Calculated properties

[ωB97X-D3(BJ)] gaseous Cu(nacnac)(PH3)⁺, doublet, cation of: (N,N'-dimethyl-2,4-pentanediiminato)(phosphine)copper: Hirshfeld charge on Cu = 0.34 e, Hirshfeld charge on the N,N'-dimethyl-2,4-pentanediiminato ligand = 0.46 e, sum of Hirshfeld atomic charges over the phosphine ligand = 0.20 e, Hirshfeld spin population on the Cu atom = 0.03, Hirshfeld spin population on the N,N'-dimethyl-2,4-pentanediiminato ligand = 0.96, Hirshfeld spin population of the coordinated phosphine = 0.00
[r2SCAN on r2SCAN+rVV10 geometries] α-cristobalite SiO2(101) with 4.9 single silanols per nm², reacted 1,3-dimethylimidazol-2-ylidene (turned into C5H9N2 (with H from the slab, with no bond to the surface)), coverage 0.61 per nm² (remark: other products may be lower): vacuum-level shift upon adsorption (vs. the adsorbate-free surface) = -0.98 eV
[B3LYP-D4/C-PCM] second transition state in the aqueous cleavage of the Ge-S bond of Ge(OH)3-SGeH3 (a cluster model of sulfur-passivated germanium) by HCl, 3 further explicit waters, etchant at 1 mol/L, its parts already together, associative path; at this point: Ge-S breaks: Ge–S distance to the leaving group = 2.823 Å, imaginary-mode frequency νi (magnitude) = 63 cm⁻¹
[ωB97M-V//ωB97X-D3(BJ)] the gas-phase dissociative electron attachment e⁻ + GaMe(OSiH3) → GaMe + SiH3O⁻ (remark: not checked against measurements): 0 K thermochemical threshold energy = -0.11 eV
[r2SCAN+rVV10] Hf(MeCp)2Me(OMe) adsorbed on TiN(111), with a full layer of NH in the places of the next N, associative (non-dissociative) adsorption at 0.68 nm⁻² (remark: an idealized termination): smallest interatomic distance between non-bonded adsorbate H and surface H atoms = 1.95 Å, maximum change in Hf–C bond length upon adsorption = 0.027 Å, maximum change in Hf–O bond length upon adsorption = 0.015 Å
[r2SCAN] amorphous In-Ga oxide (In:Ga = 1:1), O atom (bonded to 2 In and 1 Ga at 1.83 to 2.14 Å), defect-free, quenched sample 1 (remark: such values missed their lab check; a learned potential made the glass): ¹⁷O NMR quadrupolar coupling parameter C_Q = 4.99 MHz, EFG asymmetry parameter η = 0.56
[r2SCAN+rVV10] single Cs atom on freestanding pristine monolayer 1T-ZrS2 (remark: this method missed its lab check; may not be converged): transition-state energy for penetration relative to the free atom = 4.64 eV, E_f of the penetration transition state (μ_Cs = bulk Cs) = 5.42 eV
[r2SCAN] interfacial Ge dangling bond (Si₂Ge back-bonds) at SiO2 on unstrained Si0.25Ge0.75(001), 1.4 Å into the Si0.25Ge0.75 from interface 1, total charge +1, reaction: Ge-H + H on an anion → bare Ge + H2 (remark: one path at one site in one model; the same calculation in HSE06 missed its lab check): E(TS) − E(neutral DB) − E(H2, gas) − E(hole at Si0.25Ge0.75 VBM) = 0.79 eV, energy of the reaction end point, taking the isolated charge-neutral dangling bond plus H2(g) plus a hole at the Si0.25Ge0.75 VBM as zero = 0.35 eV
[HSE06] amorphous Ga2O3 containing an Cl_i defect, at a site where it is a chloride anion at net charge -1, Cl bound to Ga neighbors at 2.35 and 2.55 Å, electron chemical potential at the CBM, μ_Cl = ½μ(Cl2) (remark: a learned potential made the glass; not checked against measurements; one site in one model): formation energy in charge state -1 = -0.60 eV
[harmonic transition-state theory on optB88-vdW//rev-vdW-DF2] reaction Ti(N(CH3)2)Cl* → Ti(N(CH3)2)* + Cl* on Si-terminated C49-TiSi2(021) (axes a < c < b) (remark: the same calculation in rev-vdW-DF2 missed its lab check on barriers): base-10 logarithm of the forward reaction rate constant in s⁻¹ at 200 °C = 5.4, base-10 logarithm of the forward reaction rate constant in s⁻¹ at 300 °C = 6.8, base-10 logarithm of the forward reaction rate constant in s⁻¹ at 400 °C = 7.8, log10 of the reverse rate constant in s⁻¹ at 300 °C, per site at unit coverages = 7.7
[r2SCAN] amorphous InGaZnO4 (cooled at 270 K/ps), Ga atom (with a share of the trapped electrons; neighbours O at 1.85, 1.92 and 1.96 Å; nearest metal In at 2.76 Å; 1.69 Å from the defect) at an O vacancy (charge 0; the missing O was bonded to 1 In, 1 Ga and 2 Zn; nearest metals Ga at 1.7 Å, In at 1.8 Å, Zn at 2.5 Å, Zn at 2.6 Å and Ga at 3.4 Å) (remark: such values missed their lab check; a learned potential made the glass): ⁷¹Ga quadrupolar coupling constant C_Q = -19.5 MHz, EFG asymmetry parameter η = 0.87
[ωB97X-D3(BJ)] gaseous WPhF5⁺, doublet, rearranged, cation of: pentafluoro(phenyl)tungsten: distance between the closest pair of tungsten and carbon atoms = 3.132 Å, distance between the closest pair of tungsten and fluorine atoms = 1.801 Å